Simulation summary

When a-type KCuF3 (I4/mcm) is calculated with HSE06, the max. atomic moment is 0.81 μB, the magnetization is 0.00 T and the FM stabilisation energy against the most favourable competing order is -28 meV per magnetic atom. Measurements on it find an ordered moment of 0.54 μB (tetragonal D4h^18, for Cu, 4.2 K).

We ran r2SCAN on BaMnCoAs2 (P4/mmm) and found that its E_f is -0.8 eV/atom.

We ran r2SCAN on CeFe5Rh10 (I4/mmm) and found that its average volume per atom is 14 Å³ per atom.

We ran r2SCAN on Li16Nb2ON8 (R-3) and found that its magnetic moment per atom is 0.0 μB per atom.

We ran HSE06 on K2LiYSb2 (P-4m2) and found that its calculated band-gap energy is 1.9 eV.

We ran r2SCAN on CaLuRu2B4 (P21/m) and found that its average volume per atom is 12 Å³ per atom.

We ran PBE on KNa2BO3 (Pmmn) and found that its volumetric mass density is 2.46 g/cm^3, its E_compound − E_competing phases is -15 meV/atom and its crystal binding energy relative to isolated atoms is 4.63 eV/atom.

When ScAu2In (Fm-3m) is calculated with r2SCAN, the calculated band-gap energy is 0.0 eV.

We ran PBE on chalcopyrite LiInSe2 (I-42d) and found that its volumetric mass density is 4.29 g/cm^3, its E_compound − E_competing phases is -72 meV/atom and its crystal binding energy relative to isolated atoms is 3.17 eV/atom. In experiments on LiInSe2 (orthorhombic, Pna21), the density is 4.47 g/cm³.

When LiLuO2 (Pbca) is calculated with the Bethe-Salpeter equation (on r2SCAN's bands), the BSE-calculated electron–hole binding energy of the lowest-lying spin-singlet exciton is 0.392 eV, the energy of the first bright exciton relative to the lowest singlet exciton is 0.000 meV and the energy of the first non-dark singlet exciton relative to the lowest singlet is 0.000 meV.

We ran rev-vdW-DF2 on Cs2TiBr6 (Fm-3m) and found that its volumetric mass density is 4.38 g/cm^3 and its E_compound − E_competing phases is -75 meV/atom.

We ran r2SCAN+rVV10 on BaPdCl6 (C2/c) and found that its E_f is -1.5 eV/atom.

When Ti2MnCo2Sb3 (P31) is calculated with r2SCAN, the max. atomic moment is 4.02 μB, the magnetization is 0.32 T, the magnitude of the spin polarization at the Fermi level is 88 % and the FM stabilisation energy against the most favourable competing order is 5.6 meV per magnetic atom.

When CaZrF6 (Pmn21) is calculated with r2SCAN+rVV10, the E_f is -4.2 eV/atom.

When hematite (Fe2O3) is calculated with r2SCAN linear response, Monte Carlo, the Néel point calculated by the linear-response method is 1104 K. Experimentally, it has a Néel temperature of 960 K (hematite, approximate).

We ran r2SCAN on Ca2Ni5B2 (R-3m) and found that its E_f is -0.3 eV/atom.

When Mn2TeO6 (P21212) is calculated with HSE06, the electronic band gap at the HSE06 level is 1.73 eV.

We ran r2SCAN on Ti3Re3Si2B (P-62m) (spin polarization neglected) and found that its modulus of elasticity in shear is 142 GPa and its Young modulus is 356 GPa.

We ran HSE06 on K2AgAs (Cmcm) and found that its calculated band-gap energy is 1.8 eV.

We ran PBE on Be(HF2)F (P212121) and found that its average volume per atom is 14 Å³ per atom.

When NiMnSe2 (R3m) is calculated with r2SCAN+rVV10, the calculated band-gap energy is 0.0 eV.

When Ca3LaSb3 (R3c) is calculated with r2SCAN+rVV10, the magnetic moment per atom is 0.0 μB per atom.

When FeAlSb2O8 (P2/m) (element: Fe) is calculated with PBEsol+U+V, the average linear-response Hubbard U is 6.38 eV, the average metal–ligand intersite Hubbard V from linear response is 1.24 eV and the fraction of d character at the top of the valence band in PBEsol+U+V is 0.0 %.

When MgPt2Bi (Fm-3m) is calculated with r2SCAN, the modulus of elasticity in shear is 15 GPa and the Young modulus is 45 GPa.